1L SnGeSSe (SnS-type, top Ge/S, bottom Sn/Se), whole-layer polarization reversal at constant lattice, s the path length counting all atoms
functional: r²SCAN+rVV10
remark: not checked against measurements
polar displacement of the metals along the armchair axis at s = 0.2 Å: 0.50 Å
polar displacement of the metals along the armchair axis at s = 0.48 Å: 0.31 Å
polar displacement of the metals along the armchair axis at s = 0.72 Å: 0.16 Å
polar displacement of the metals along the armchair axis at s = 0.93 Å: 0.05 Å
polar displacement of the metals along the armchair axis at s = 1.16 Å: -0.11 Å
polar displacement of the metals along the armchair axis at s = 1.37 Å: -0.27 Å